Calculated properties

monoclinic (P21/c) ZrO2 with Ti on 6.25% of the cation sites, clamped to the polar phase's (001) plane at +3% biaxial strain, in its own lowest orientation, one quasi-random Zr30Ti2O64 cell by PBEsol (remark: not checked against measurements) → shortest pseudocubic lattice parameter 5.086 angstrom, intermediate axis length of the pseudocubic unit cell 5.181 angstrom, length of the longest pseudocubic cell edge 5.406 angstrom
free-standing brookite TiO2(100) slab with 8 cation layers, indexing cell: 9.2 × 5.4 × 5.1 Å, adsorbates: none by r2SCAN on r2SCAN+rVV10 geometries (remark: not checked against measurements) → surface energy γ (mean of both faces) 1.15 J m-2, vacuum-level difference ΔE_vac between the two sides (absolute value) 0.02 eV
gaseous NbBr5⁻, doublet, anion of: niobium pentabromide by ωB97X-D3(BJ) → zero-point energy 0.108 eV, largest harmonic wavenumber 310 cm^-1
interstitial O in amorphous InGaZnO4 (cooled at 3 K/ps), at a site where it rests at charge 0 as a peroxide ion, with O bonded to Ga at 2.06 Å, In at 2.37 Å, In at 2.44 Å, and O bonded to Ga at 1.86 Å, In at 2.44 Å, Fermi level at the conduction band minimum, against ½O2 by DD-PBE0 (remark: a learned potential made the glass; not checked against measurements, and a related check on crystals missed; one site in one model) → E^f (q = -2) -1.81 eV
bare (111)-oriented iridium surface, surface Ir atom (bonded to H and 9 Ir, and to B of the adsorbate; 0.1 Å above the adsorbate-free surface's top heavy atom; one of 2 alike) beside reacted B2H6 (split into B2H3 (on Ir) and 3 × H (on Ir)), 0.98 nm⁻² coverage by r2SCAN ΔSCF on r2SCAN+rVV10 geometries (remark: its lab check passed, but had no case like this; other products may be lower) → binding energy E_b of the iridium 4f7/2 level with respect to the Fermi energy after calibration to one experimental line 60.55 eV, Ir 4f7/2 CLS relative to the substrate component -0.26 eV, Ir 4f7/2 CLS in the initial-state approximation, relative to the substrate peak -0.47 eV, core-hole screening contribution to the Ir 4f7/2 BE shift relative to the substrate signal 0.21 eV
Σ35 (513)[11-2] symmetric tilt grain boundary in rock-salt TaC by PBEsol (remark: not checked against measurements) → grain boundary energy per unit area 2.353 J m-2
the gas-phase dissociation CH2FCF3 → CF3CHF + H, parent molecule: 1,1,1,2-tetrafluoroethane by r2SCAN-D4//ωB97X-D3(BJ) (remark: not checked against measurements) → dissociation energy at 0 K 4.07 eV
half-Heusler AgMgSb by r2SCAN + Boltzmann transport with electron-phonon scattering (remark: this method missed its lab check on Hall coefficients for a constant mean free path; without dispersion, so weakly bound layers or chains may lie too far apart; the functionals disagree on the Hall coefficient's sign) → 295 K ordinary Hall coeff. (low field, − for electrons, + for holes) 2.31 ×10⁻¹⁰ m³/C, μ_Hall (T = 295 K, e-ph scattering only) 6.9 cm² V⁻¹ s⁻¹
H abstraction from adsorbed cyclo[C(CHCH3)CHCHCHCH] giving adsorbed cyclo[C(CHCH2)CHCHCHCH] and adsorbed H on Ni-terminated δ-Ni2Si(100) (b < a < c setting) by r2SCAN+rVV10//rev-vdW-DF2 (remark: the same calculation in rev-vdW-DF2 missed its lab check) → forward activation barrier from the adsorbed reactant 0.69 eV, transition-state energy referenced to the vapour-phase reactant -2.30 eV
antipolar orthorhombic (Pbca) Hf0.5Zr0.5O2 with Lu on 12.5% of the cation sites and compensating vacancies on 3.12% of the O sites, stress-free, one quasi-random Hf14Zr14Lu4O62 cell by r2SCAN+rVV10 → volume/cation 33.81 Å3
monoclinic HfO2 (space group P21/c, No. 14), B interstitial defect (B_i), net spin moment: 1 μB for charge +2, 0 μB for charge +1, metastable defect configuration for charge +2 by r²SCAN (remark: one charge is never the lowest (negative U); such energies were too low in their lab check) → vertical PL energy, conduction band electron captured by the defect at q = +2 0.93 eV, vertical photoionization energy for electron emission from charge state +1 3.62 eV
reaction cyclo[C(CH2CH3)CH2CH2CHCH]* → EtCpH* + H* on Mo(110), EtCpH: 1-ethylcyclopentadiene by harmonic transition-state theory on r2SCAN+rVV10//rev-vdW-DF2 (remark: the same calculation in rev-vdW-DF2 missed its lab check on barriers) → log10(k_f/s⁻¹) at 200 °C 11.8, log10(k_f/s⁻¹) at 300 °C 12.1, log10(k_f/s⁻¹) at 400 °C 12.3, log10 k_b (s⁻¹ per site, unit coverages) at 300 °C 6.4
amorphous In-Zn-O with In:Zn = 2:1, Zn atom (neighbours O at 2.03, 2.04, 2.08 and 2.20 Å; H at 1.74 Å; nearest metal Zn at 2.87 Å; 1.74 Å from the defect) at an O vacancy holding one H (charge +1; as H on metal; the missing O was bonded to 2 In and 2 Zn; nearest metals In at 2.1 Å, Zn at 2.2 Å, Zn at 2.6 Å, In at 2.6 Å and Zn at 3.3 Å) by LAK ΔSCF on r2SCAN geometries (remark: not checked against measurements; a learned potential made the glass; without the cell's charged background, about 0.2 eV higher per unit of positive charge) → Zn 2p binding energy relative to the average for zinc in the defect-free film 0.00 eV
TiAl growth by thermal ALD from alternating pulses of TiI4 (first) and Al(CH3)3 (second) on a γ-TiAl(110) substrate with Al termination, doses: 10 Pa for 2 s then 100 Pa for 10 s, with 5 s purges by a mean-field microkinetic model on RPBE//rev-vdW-DF2 (worse than guessing on published processes) (remark: this model missed its lab check; saturation is unsure, as dense layers rebuild the surface; the cycles deposit an excess of the co-reactant's metal, with solid C favoured; the co-reactant alone keeps depositing its own metal) → net Al loading per cycle at T = 400 °C 5.6 atoms/nm², net Ti loading per cycle at T = 400 °C 0.012 atoms/nm²
TaO2⁺ + H + 2e⁻ channel in electron ionization of gaseous TaO2H by CCSD(T)//ωB97X-D3(BJ) (remark: not checked against measurements) → reaction threshold energy from thermochemistry at 0 K 11.58 eV
Cu (111), bare, p-toluidine adsorbed, 0.88 nm² of surface per supercell by transition-state theory on rev-vdW-DF2//r2SCAN+rVV10 (remark: this method missed its lab check on desorption) → Arrhenius E_a for molecular desorption at 250 °C 0.88 eV, log10 of the rate coefficient for molecular desorption in s⁻¹ at 150 °C 7.3, log10 of the rate coefficient for molecular desorption in s⁻¹ at 250 °C 9.3, log10 of the rate coefficient for molecular desorption in s⁻¹ at 350 °C 10.7, log10 of the rate coefficient for molecular desorption in s⁻¹ at 450 °C 11.6
amorphous In-Ga-Zn-O (In:Ga:Zn = 4:2:3), In atom (bonded to 5 O and 1 H; to 5 O without the defect; 2.05 Å from the defect) at an O vacancy holding one H (charge -1; as H on metal; the missing O was bonded to 3 In and 1 Zn; nearest metals In at 1.9 Å, In at 2.2 Å, In at 2.2 Å, In at 2.4 Å and Zn at 2.9 Å) by r²SCAN (remark: such values missed their lab check, which had only other elements; a learned potential made the glass; it may ionize in a larger cell; metals trap two of the electrons, and in HSE06 such forms are almost never as stable as charge +1) → ¹¹⁵In quadrupolar coupling constant C_Q 269 MHz, asymmetry parameter η of the electric field gradient tensor 0.43
gas-phase reaction CH3NNH → CH3NN + H by a collision-limit estimate on CCSD(T)//PBE0-D3(BJ) with Lindemann falloff (remark: not checked against measurements) → log10 of the upper limit to the rate constant in s⁻¹ at 300 °C in 100 Pa of N2 -10.0
W (110), bare, WCl5 adsorbed, 1.13 nm² of surface per supercell by transition-state theory on r2SCAN+rVV10 (remark: a lower, reacted state exists) → Arrhenius E_a for molecular desorption at 250 °C 6.03 eV, base-10 logarithm of the Arrhenius A factor for non-dissociative desorption in s⁻¹ at 250 °C 18.4, log10 of the rate coefficient for molecular desorption in s⁻¹ at 150 °C -53.5, log10 of the rate coefficient for molecular desorption in s⁻¹ at 250 °C -39.7, log10 of the rate coefficient for molecular desorption in s⁻¹ at 350 °C -30.4, log10 of the rate coefficient for molecular desorption in s⁻¹ at 450 °C -23.7
wurtzite AlN (space group P63mc), Ga on Al's site next to O on N's site, charge +1 by r²SCAN → q_Bader(N) averaged over 3 atoms 2.4 Å from the defect center -2.18 e, q_Bader(Al) averaged over 3 atoms 2.5 Å from the defect center 2.42 e, Bader partial charge q on one nitrogen atom lying 2.9 Å from the defect center -2.41 e, Bader partial charge q on one nitrogen atom lying 3.2 Å from the defect center -2.41 e, q_Bader(N) averaged over 2 atoms 3.7 Å from the defect center -2.41 e, q_Bader(Al) averaged over 2 atoms 3.7 Å from the defect center 2.41 e
O-bound H⁺ at the 180° DW on (100) in o-ZrO2 (Pca2_1), with the tetragonal pattern reversed and the polar layers in register, charge +1, defect at (0.25, 0.75, 0.25) of the non-polar parent's cell, 3-fold O site, one defect per 51 Å² of wall by r2SCAN+rVV10 → smallest H bond length, most stable domain-wall configuration 0.97 angstrom, Bader charge on H at the lowest-energy domain-wall site 0.57 e, shortest bond length of H in the energetically favored domain 0.97 angstrom, net Bader charge of H in the lower-energy domain 0.57 e
amorphous In-Zn-O with In:Zn = 5:1, 11 O atoms (those within 4 Å of the defect) at an O vacancy (charge +2; the missing O was bonded to 1 In and 2 Zn; nearest metals In at 2.4 Å, Zn at 2.4 Å, Zn at 2.7 Å, In at 3.6 Å and In at 3.7 Å) by r²SCAN (remark: not checked against measurements; a learned potential made the glass; without the cell's charged background, about 0.2 eV higher per unit of positive charge) → mean O 1s ΔBE (initial state, same atoms, defective minus defect-free) 0.25 eV
additional O atom in a-W2C, energetically most favourable site in one cell, with tungsten neighbours 2.04, 2.07, 2.09 and 2.10 Å away, ZPVE omitted by r²SCAN (remark: not checked against measurements; a learned potential made the glass) → solution energy per atom at the energetically most favourable site, relative to spin-triplet O2(g) -2.00 eV
the aqueous conversion of [Zr(C2H3O2)2(OH)2(H2O)] (distorted pentagonal bipyramidal, singlet, ligand bound by 4 carboxyl O) to [Zr(C2H3O2)2(OH)2(H2O)3] (pentagonal bipyramidal, singlet, ligand bound by 2 carboxyl O), balanced by liquid water; ligand, in any protonation state: acetate by ωB97M-V/SMD//B3LYP-D4 with no outer waters (remark: not checked against measurements) → standard Gibbs free energy change at 25 °C 27.7 kJ/mol
Zr(NEtMe)4 adsorbed on bare bixbyite Y2O3(111), 0.52 intact molecules per nm² by RPBE-D3//r2SCAN+rVV10 (remark: not checked against measurements) → adsorption energy, defined as E(adsorbate/surface) − E(surface) − E(free adsorbate) -2.93 eV
wurtzite-type AlN with Sc substituting 50% of the cations in c-axis-oriented columns, relaxed lattice, Al24Sc24N48 simulation cell, single ferroelectric domain by r2SCAN+rVV10 (remark: functionals disagree widely) → piezoelectric stress coefficient e33 3.54 C m⁻²
(10-14) MgCl2 surface, ligand transfer Cl* + H(Me2amd) → Me2amd* + HCl (Me2amd = N,N'-dimethylacetamidinate), which hands Me2amd to a top Mg atom (originally bonded to 5 Cl), periodic surface cell, 1.56 nm² in area by r2SCAN+rVV10 (remark: the product has a lower form) → ZPVE correction to ΔE_rxn (separated products relative to separated reactants) -0.12 eV
C6H6 on Ru(10-11), slab area 1.59 × 10⁻¹⁴ cm² per cell by r2SCAN+rVV10//rev-vdW-DF2 (remark: not checked against measurements) → mean energy of adsorption per adsorbed species at 0.6 nm⁻² (more negative = stronger binding, zero = unbound) -3.11 eV, mean energy of adsorption per adsorbed species at 1.3 nm⁻² (more negative = stronger binding, zero = unbound) -3.04 eV, mean energy of adsorption per adsorbed species at 1.9 nm⁻² (more negative = stronger binding, zero = unbound) -2.85 eV, mean energy of adsorption per adsorbed species at 2.5 nm⁻² (more negative = stronger binding, zero = unbound) -2.73 eV
polar orthorhombic (Pca21) HfO2 with Er on 6.25% of the cation sites and compensating vacancies on 1.56% of the O sites, (001) film at +2% biaxial strain, one quasi-random Hf30Er2O63 cell by r2SCAN+rVV10 → volume/cation 34.40 Å3, average polar distortion amplitude per anion, measured from the fluorite positions 0.254 angstrom, σ_∥ (mean in-plane stress, tensile positive) 8.4 GPa
ZrSi2-type LuGe2 by r²SCAN (remark: not checked against measurements) → spin-summed Fermi surface area 23.6 Å⁻², ⟨v_F⟩ 8.85 ×10⁵ m/s, DOS at E_F 0.377 states/(eV atom)
wurtzite CoO(0001) with 5.7 bridging OH per nm² (a model of cobalt's native oxide), ethanol adsorbed, 1.40 nm² cell by r2SCAN+rVV10 (remark: not checked against measurements; includes a rearrangement of the surface) → molecular adsorption energy, E(surface + molecule) − E(surface) − E(molecule) -1.16 eV
NH2/NH-terminated amorphous Si3N4 (4.3 NH2/nm², 4.3 NH/nm²), reaction N-H* + MoO2Cl2 → N-MoO2Cl* + HCl at a full inhibitor layer of benzenethiol (bound by PhSH + NH2* → C6H5S* + NH3; 3.4 per nm²), less one molecule per cell,, 10 Pa gas pressure, 1.16 nm² cell by transition-state theory on optB88-vdW//r2SCAN+rVV10 (remark: not checked against measurements; its edge-sharing tetrahedra may be unusually reactive; one patch of a glass that a learned potential made; other bonds change too; the slab has a lower form; with estimated vibrations) → log10 k_r (reverse reaction, k_r in s⁻¹) at 400 °C 6.1, Arrhenius activation energy for desorption of the gaseous product at 400 °C 0.72 eV, log10 of the first-order rate constant for desorption of the gaseous product in s⁻¹ at 400 °C 9.7